DFT results

r²SCAN+U gives monoclinic PuCdBa2O6 [P21/c, monoclinic] an average Bader volume of Ba of 23.5 Å^3, an average Bader volume of Cd of 13.7 Å^3, an average Bader volume of Pu of 13.4 Å^3 and an average Bader volume of O of 14.0 Å^3.
r²SCAN+rVV10 predicts that orthorhombic CuLuRbTe3 [Cmcm, orthorhombic] has a reflectance (λ = 450 nm) of 24 %, a reflectance (λ = 550 nm) of 18 %, a reflectance (λ = 633 nm) of 13 % and a reflectance (λ = 650 nm) of 12 %.
r2SCAN gives orthorhombic GaCa3Si3 [Imm2, orthorhombic] an unscreened Drude plasma frequency ħω_p of 2.93 eV, a lowest unscreened intraband plasma energy over electric-field directions of 1.65 eV, an energy of the lowest plasmon mode of 13.30 eV, a solar absorptivity of the opaque material of 58 %, a daylight transmittance of a 10 nm film of 40 % and a width of the energy range where the principal components of Re ε differ in sign of 0.30 eV.
r2SCAN gives tetragonal Ga3PdY [I-4m2, tetragonal] a single-crystal elastic constant C11 of 150 GPa, a single-crystal elastic constant C12 of 62.8 GPa, a single-crystal elastic constant C13 of 84.1 GPa, a single-crystal elastic constant C33 of 173 GPa, a single-crystal elastic constant C44 of 36.0 GPa and a single-crystal elastic constant C66 of 39.9 GPa.
r2SCAN predicts that tetragonal Ga2Ni2La [I4/mmm, tetragonal] has a shortest Ni–Ga bond length of 2.45 angstrom, a Ni–Ni nearest-neighbor distance of 2.45 angstrom and a shortest La–Ni bond length of 3.16 angstrom.
r²SCAN+U predicts that tetragonal CuSrF4 [I41/a, tetragonal] has a Cu 3d electron count per atom (filled states) of 9.1, a normalized first moment of the occupied Cu 3d projected density of states about the VBM of -2.15 eV, a F 2p electron count per atom (filled states) of 5.7 and a normalized first moment of the occupied F 2p projected density of states about the VBM of -1.76 eV.
r²SCAN+U predicts that orthorhombic TiFr3F6 [Immm, orthorhombic] has a shortest Ti–F bond length of 1.97 angstrom and a shortest Fr–F bond length of 2.87 angstrom.
r²SCAN+U gives blödite-type Na2Ni(SO4)2·4H2O a formation energy of -1.5 eV atom⁻¹.
r2SCAN predicts that tetragonal Au4PdSr2Ge3 [P-4m2, tetragonal] has a DOS at the Fermi level of 0.43 per eV per atom.
r2SCAN predicts that rhombohedral V9Nb2Zr [R-3m, rhombohedral] has a Zr 4d electron count per atom (filled states) of 3.0, an occupied Zr 4d band centre relative to EF of -1.41 eV, a Nb 4d electron count per atom (filled states) of 4.3, an occupied Nb 4d band centre relative to EF of -1.46 eV, a V 3d electron count per atom (filled states) of 4.0 and an occupied V 3d band centre relative to EF of -1.31 eV.
r2SCAN predicts that orthorhombic RePr3O7 [Cmcm, orthorhombic] has a total magnetic moment without the 4f contribution of 0.00 μB per formula unit.
r²SCAN+U+rVV10 gives monoclinic Pd2CuBr6 [C2/c, monoclinic] a magnetic moment per atom of 0.0 μB/atom.
r2SCAN gives Sc5Pd2In4 [Pbam] a DOS at the Fermi level of 0.47 per eV per atom.
r2SCAN predicts that triclinic Cu4OF6 [P1, triclinic] has a net magnetization of 0.094 T.
r2SCAN gives CaPd4B [Pnma] a Pd 4d electron count per atom (filled states) of 9.3, an occupied Pd 4d band centre relative to EF of -3.05 eV, a B 2p electron count per atom (filled states) of 2.3 and an occupied B 2p band centre relative to EF of -4.67 eV.
r2SCAN predicts that tetragonal NpK2F8 [I4/mmm, tetragonal] has a spacing between the uppermost valence band and the next one of like spin of 1.28 eV and an energy spacing ΔE between the α- and β-spin valence-band tops of 1.38 eV.
r2SCAN gives Zr2CoZn [P4/mmm] (remark: metallic, and in good metals electrons carry most of the heat) a B/G of 2.20, a compressional wave velocity of 5.19 km s⁻¹, a transverse sound velocity of 2.76 km s⁻¹, a mean acoustic wave velocity of 3.09 km s⁻¹, a characteristic Debye temperature Θ of 354 K and a κL,min of 0.89 W/(m·K).
r2SCAN predicts that monoclinic SnPdSr [P21/c, monoclinic] has a plasma energy of 2.53 eV, an RMS Fermi velocity of 5.15 ×10⁵ m/s, a ρ0λ product of 42.5 ×10⁻¹⁶ Ω m², a minimum plasma frequency of 1.81 eV, a plasma frequency along the direction where it is highest of 3.18 eV and a resistivity–mean free path product along the best axis of 29.8 ×10⁻¹⁶ Ω m².
r2SCAN predicts that monoclinic ScMnNa2S4 [P2/m, monoclinic] has a size of the Sc NMR quadrupolar coupling CQ of 7.37 MHz and a highest Sc NQR frequency of 1.58 MHz.
r2SCAN predicts that MgPd5Au6 [Cmmm] has a shortest Pd–Au bond length of 2.81 angstrom and a shortest Mg–Au bond length of 2.83 angstrom.
r²SCAN+rVV10 shifted to the HSE06 gap gives Ba2TeI2 [P-3m1] an ordinary-ray index of refraction at a wavelength of 589 nm of 2.15 and a refractive index for 589 nm light polarised parallel to the c-axis of 2.11.
r2SCAN gives orthorhombic AlY2Se [Cmcm, orthorhombic] an Al–Al nearest-neighbor distance of 2.67 angstrom and a shortest Y–Se bond length of 2.84 angstrom.
r2SCAN predicts that 12H-Ru2Cr2Ba6Na2O17 has a pressure coefficient of the band gap dE_g/dP of -2.0 meV/GPa, a calculated hydrostatic deformation potential of the gap (dE_g/dlnV) of 0.16 eV, a calculated direct-gap volume deformation potential aV of 0.14 eV, a d ln M/d ln V of 0.29 and a bulk modulus of 79.6 GPa.
r2SCAN predicts that GaSnGe2 [I-42d] has a DOS at EF with SOC of 0.46 per eV per atom.
HSE06 predicts that orthorhombic NiCuS2 [Cmc21, orthorhombic] has a calculated Eg (direct) of 0.73 eV.
r2SCAN predicts that monoclinic GaInZn11 [C2/m, monoclinic] has a Ga 4s electron count per atom (filled states) of 1.6, an occupied Ga 4s band centre relative to EF of -6.46 eV, a Ga 4p electron count per atom (filled states) of 3.2 and an occupied Ga 4p band centre relative to EF of -3.95 eV.
r2SCAN predicts that TmCo6Ge6 [P6/mmm] has a (ρλ)_max (worst transport axis) of 55.8 ×10⁻¹⁶ Ω m².
r2SCAN gives orthorhombic Cu10ZrLa [Pmmm, orthorhombic] a (ρλ)_max (worst transport axis) of 15.2 ×10⁻¹⁶ Ω m².
r²SCAN+U gives trigonal CoSbAsO6 [P-31c, trigonal] a largest sphere-integrated spin magnetic moment of 2.68 μB, an average spin splitting in the highest 1 eV of occupied states of 0.015 eV, an average spin splitting within 1 eV above the conduction band minimum of 0.003 eV and a ΔE (lowest non-altermagnetic order minus lowest altermagnetic order) of 1.9 meV per magnetic atom.
r²SCAN+U predicts that orthorhombic NiPr2BaO5 [Immm, orthorhombic] has a me* (DOS) of 1.1 m0, an electron effective density of states (Nc) at room temperature of 2.8e+19 cm^-3, a spacing of the two lowest conduction bands in the spin channel of the CBM of 0.87 eV, a hole effective mass mh* of 2.0 m0, a hole DOS mass mdh of 5.5 m0 and a VB effective density of states at room temperature of 3.2e+20 cm^-3.
r2SCAN gives Tl2TiSi3O9 [P63/m] a mean atomic volume of 14 Å^3/atom.
r2SCAN predicts that orthorhombic CdRbCs2F5 [Immm, orthorhombic] has a shortest Cd–F bond length of 2.20 angstrom, a shortest Cs–F bond length of 2.92 angstrom and a shortest Rb–F bond length of 3.19 angstrom.